Computed values

LDA gives a neutral Ga vacancy (site 2 of 2) in β-gallium sesquiselenide (space group Cc, monoclinic) (Se-rich limit, 30-atom supercell) (remark: doubtful: it includes the strain energy of another functional's geometry) a formation enthalpy of 1.7 eV.
PBE gives copper disulphide (space group Pnnm, orthorhombic) a density of states N(E) averaged over approximately EF ± 0.2 eV of 0.448 states/eV per atom.